First-principles data

compound	symmetry	functional	result
RaPb3Cl8	#221	hybrid DFT (HSE06)	calculated minimum direct energy gap 4.77 eV; calculated fundamental gap including spin–orbit effects 3.73 eV; calculated smallest direct gap including spin–orbit coupling (SOC) 4.19 eV
Ti4VIr3	#47	DFT (r2SCAN)	Weiss temperature 115 K
V3CrIr4	#65	DFT (r2SCAN)	unscreened plasma frequency 4.11 eV; RMS Fermi velocity 3.54 ×10⁵ m/s; ρλ 11.6 ×10⁻¹⁶ Ω m²; min. plasma freq. 3.77 eV; ω_p,max 4.61 eV; resistivity scaling figure of merit ρλ for the best axis 9.33 ×10⁻¹⁶ Ω m²
Ag4AlF7	#12	DFT (r2SCAN)	shortest Al–F distance 1.77 Å; shortest Ag–F distance 2.29 Å